First-principles data

- AlHfO3F in Pc: DFT-r2SCAN E_form -3.57 eV per atom
- BaY2AlO4N in I4/mcm: PBE0 volume per atom 13.6 Å³ per atom
- ZnMoO4 in P2/c, (010) surface: r2SCAN+U+rVV10 valence band maximum below the vacuum level 7.38 eV
- Ir6InSn2B3 in P-62m: DFT-r2SCAN E_form -0.27 eV per atom
- Ca6Mg2Sb2Te5 in R-3m: r2SCAN+rVV10 net magnetization 0.00 μ_B/atom
- Ca2Ag2Bi2Ge2(OH)2S7 in #11: DFT-r2SCAN high-frequency dielectric constant ε_∞ (r2SCAN) 10.66
- Ba5SrPb2Ti3SnO18 in #1: DFT-r2SCAN incompressibility 122 GPa
- Ba2GaHfO5F in #107: DFT-r2SCAN E_form -3.23 eV per atom
- ScHf3Al8 in #160: DFT-r2SCAN incompressibility 120 GPa
- CoCl2 in P42/nmc: r2SCAN+U+rVV10 E_form -0.99 eV per atom; vs measured: CoCl2 (CdCl2 type, R-3m): formation enthalpy = -313 kJ/mol
- LuBi2Cu3O3Se3 in #59, (201)-oriented surface: DFT-r2SCAN surface energy 0.53 J m⁻²
- Ba2TiSnO6 in Fm-3m, K on Ba's site: r2SCAN, against HSE06's band edges dopant acceptor level above the VBM 0.44 eV, depth of the defect's deepest level from the nearer band edge 0.44 eV
- Ba2Ru2Cu4P5 in #123: DFT-r2SCAN volume per atom 18.3 Å³ per atom
- Ni3Pt4 in #146, (0001)-oriented surface: DFT-r2SCAN hydrogen adsorption energy calculated with the r²SCAN functional -0.52 eV, sulfur adsorption energy calculated with the r²SCAN functional -1.76 eV, E_ads(H) − E_ads(S) (r2SCAN) 1.25 eV
- Zr8C7 in #225: DFT-r2SCAN area-averaged γ of the equilibrium crystal shape (ECS) 1.73 J m⁻², Wulff area ratio A_{hkl}/A_total for the dominant form 100 %, Wulff shape flatness 1, Wulff shape elongation 1, ECS sphericity 0.81, ΔE_f (5 nm particle) -0.733 eV per atom
- Te2S3O13 in #5: r2SCAN+rVV10 D_calc 3.58 g/cm3, decomposition energy (negative if stable) 46 meV atom⁻¹, cohesive energy E_c 4.05 eV per atom
- MgTi4VC4N2 in P-3m1, (10-14) surface: the study of adsorption in HSE06+D4 (starting from r2SCAN's structures) H* adsorption energy ΔE_ads (hybrid DFT, HSE06+D4) -0.74 eV, Cl* adsorption energy ΔE_ads (hybrid DFT, HSE06+D4) -0.78 eV, HSE06+D4 adsorption energy difference (H minus Cl) 0.04 eV
- RbY4TaO9 in P21/m: r2SCAN+rVV10, with faces that a learned potential relaxed and DFT didn't energy of formation of a 5 nm nanocrystal based on surface slabs optimised with an ML potential instead of DFT -3.434 eV per atom
- BeB4ON4 in #160, Mg on the B site: the study of a defect (r2SCAN, against HSE06's band edges) defect formation enthalpy at mid-gap E_F under the growth conditions most favourable to the defect 1.65 eV
- TiVB2C in #166: DFT-r2SCAN volume per atom 8.7 Å³ per atom
- LaGaSb2 in #20: r2SCAN+rVV10 E_form -0.83 eV per atom
- B33 HfNi in #63, (010)-oriented surface, treated as non-magnetic: DFT-r2SCAN WF 3.97 eV
- BaMg3GeN4 in P-1: DFT-HSE06 theoretical minimum vertical gap between the valence and conduction bands 3.65 eV
- silicon nitride in #12: DFT-HSE06 theoretical band gap 4.47 eV; vs measured: Si3N4 (amorphous): band gap = 5.0 eV (298 K)
- Ti15W17 in #225: DFT-r2SCAN shear modulus of elasticity 82 GPa, Young's modulus E 218 GPa
- La4Gd12Al16O47 in #6: DFT-r2SCAN (remark: the magnetic order is undecided) maximum on-site magnetic moment 6.90 μ_B, saturation magnetisation μ_0M_s 0.39 T, energy of the lowest non-ferromagnetic order relative to the ferromagnetic state -1 meV per magnetic atom
- Ag2SiTe3 in #44: DFT-HSE06 volume per atom 30.6 Å³ per atom
- Be2SiC2 in #115: r2SCAN+rVV10 volume per atom 8.1 Å³ per atom
- Zr9Sn3C8 in #166: DFT-r2SCAN E_form -0.80 eV per atom
- Lu3Pd in #62, (021)-oriented surface: r2SCAN+rVV10 WF 3.46 eV
- Zr30In4BCBi18 in #157, (0001)-oriented surface: DFT-r2SCAN surface energy 1.01 J m⁻²
- Hf17Te18 in P4mm: r2SCAN+D3 incompressibility 50 GPa